Compound & Symmetry & Case & Functional & Remark & Formation energy [eV] \\
\hline
HfFe2B2 & I4/mmm & neutral O interstitial, 40-atom cell, from the pure elements & r2SCAN meta-GGA & doubtful: two programs disagree under PBEsol & 1.63 \\
YPd7Si2 & I4/mmm & neutral Si monovacancy, vs. pure elements, 30 atoms/cell & SevenNet-l3i5 (machine-learned potential) & - & 2.93 \\
Cd6HgS5Se2 & R3m & neutral Se monovacancy (next to 1 Cd and 3 Hg), vs. pure elements, 42 atoms/cell & DFT-LDA & doubtful: it includes the strain energy of another functional's geometry & 2.03 \\
CdHg2S2Se & C2 & neutral Cu interstitial defect, vs. pure elements, 24 atoms/cell & rVV10 & - & 0.95 \\
ordered Ta0.25Nb0.75Mo & Pmmm & neutral Mo monovacancy (next to 4 Nb and 4 Ta), vs. pure elements, 32 atoms/cell & DFT (PBEsol) & - & 3.36 \\
PtNi5Al6 & P4/mmm & neutral Ni vacancy (site 3 of 3), 48-atom cell, from the pure elements & r2SCAN meta-GGA & - & 1.26 \\
Hf6C5 & R-3m & neutral C vacancy (3-fold site), 33-atom cell, C-rich & HSE06 hybrid DFT & doubtful: it includes the strain energy of another functional's geometry & 2.59 \\
V2AlN & R-3m & neutral Al monovacancy, vs. pure elements, 28 atoms/cell & HSE06 hybrid DFT & doubtful: it includes the strain energy of another functional's geometry & 2.68 \\
ordered Cd0.25Hg0.5Zn0.25Te & R3m & neutral Hg-on-Te antisite defect (next to 3 Cd and 1 Hg), vs. pure elements, 32 atoms/cell & DFT-LDA & doubtful: it includes the strain energy of another functional's geometry & 2.80 \\
YbBi2O4I & P4/mmm & neutral I-on-Bi antisite, 32-atom cell, from the pure elements & r2SCAN+SOC & doubtful: it includes the strain energy of another functional's geometry & 3.20 \\
YCu6Ge2 & P4/mmm & neutral Cu-on-Ge antisite defect, vs. pure elements, 36 atoms/cell & DFT (PBEsol) & doubtful & 0.76 \\
HfZr2TaSe8 & P2/m & neutral Hf-on-Zr antisite defect (site 2 of 2), vs. pure elements, 24 atoms/cell & PET-MAD-S 1.6 (machine-learned potential) & doubtful: it includes the strain energy of another functional's geometry & 0.07 \\
LiCuAl2Se4 & I-42m & neutral Li monovacancy, vs. pure elements, 32 atoms/cell & PET-OMat-S (machine-learned potential) & - & 2.13 \\
TaNbMoP3 & Cm & neutral Mo monovacancy, vs. pure elements, 36 atoms/cell & HSE06 hybrid DFT & doubtful: it includes the strain energy of another functional's geometry & 3.29 \\
cesium hydride & P-6m2 & neutral H monovacancy, 36-atom supercell, Cs-rich conditions & HSE06 hybrid DFT & doubtful: it includes the strain energy of another functional's geometry & 0.51 \\
LaNi3Cu & Imma & neutral Ni monovacancy (6-fold site), vs. pure elements, 30 atoms/cell & MS-PBEl & doubtful: it includes the strain energy of another functional's geometry & 0.94 \\
Ba2Pt3ZnSi4 & P-4m2 & neutral Zn-on-Pt antisite defect (5-fold site), vs. pure elements, 30 atoms/cell & HSE06 hybrid DFT & doubtful: it includes the strain energy of another functional's geometry & 1.78 \\
SnSi10C & Pm & neutral Si monovacancy (site 7 of 10), vs. pure elements, 48 atoms/cell & DFT (PBEsol) & - & 3.15 \\
TaW3Mo2N6 & Cm & neutral Ta-on-W antisite defect (site 3 of 3), vs. pure elements, 36 atoms/cell & DFT (PBEsol) & - & -2.15 \\
ordered Ge0.2Si0.8O2 & F222 & neutral O monovacancy (site 1 of 3), vs. pure elements, 30 atoms/cell & DFT (PBEsol) & doubtful: two programs disagree under PBEsol & 4.29 \\
Sb2SeTe2 & P21/m & neutral Se vacancy, 40-atom cell, from the pure elements & DFT-LDA & - & 1.39 \\
BeZnSe2 & Pmc21 & neutral Zn-on-Be antisite, 32-atom cell, from the pure elements & r2SCAN meta-GGA & - & 0.22 \\
germanium carbide & P2/m & neutral Ge monovacancy (site 1 of 2), 32-atom supercell, Ge-rich conditions & r2SCAN meta-GGA & doubtful: it includes the strain energy of another functional's geometry & 2.61 \\
Ca2VO3 & C2/m & neutral O monovacancy (next to 3 Ca and 3 V), vs. pure elements, 48 atoms/cell & MS-PBEl & doubtful: it includes the strain energy of another functional's geometry & 5.83 \\
Ta4InC2As & P-6m2 & neutral In-on-As antisite defect, vs. pure elements, 32 atoms/cell & r2SCAN-L & doubtful: it includes the strain energy of another functional's geometry & 2.13 \\
RuAuZn2 & P4/mmm & neutral Zn-on-Au antisite defect, vs. pure elements, 32 atoms/cell & optB88-vdW & doubtful: it includes the strain energy of another functional's geometry & -0.24 \\
HfPdZn2 & F-43m & neutral Zn monovacancy (next to 4 Hf and 4 Zn), vs. pure elements, 32 atoms/cell & LAK & doubtful: it includes the strain energy of another functional's geometry & 0.30 \\
LiAg3I4 & I-42m & neutral Ag monovacancy (site 2 of 2), vs. pure elements, 32 atoms/cell & HSE06 hybrid DFT & doubtful: it includes the strain energy of another functional's geometry & 1.72 \\
WMoS2SeTe & P3m1 & neutral Te vacancy (site 2 of 2), 36-atom cell, from the pure elements & HSE06 hybrid DFT & doubtful: it includes the strain energy of another functional's geometry & 1.51 \\
LaAlGeO5 & C2/c & neutral O monovacancy (next to 2 Al), vs. pure elements, 32 atoms/cell & AM05 & doubtful: it includes the strain energy of another functional's geometry & 6.39 \\
CaMg6ZnO8 & P4/mmm & neutral O monovacancy (next to 2 Ca, 2 Mg and 2 Zn), vs. pure elements, 32 atoms/cell & HSE06 hybrid DFT & doubtful: it includes the strain energy of another functional's geometry & 5.53 \\
WMo3S4Te4 & Cm & neutral W-on-Te antisite (site 1 of 4), 24-atom cell, from the pure elements & LAK & doubtful: it includes the strain energy of another functional's geometry & 4.10 \\